DFT results

formula; symmetry; system; functional; mean density of states in a window of roughly ±0.4 eV centred on E_F [states/eV per atom]
Pd2F5; P-1; neutral Pd vacancy (site 2 of 2), 28-atom cell; PBEsol; 0.477
Zr3Pd2Zn7; C2/m; -; r²SCAN+rVV10+SOC; 0.793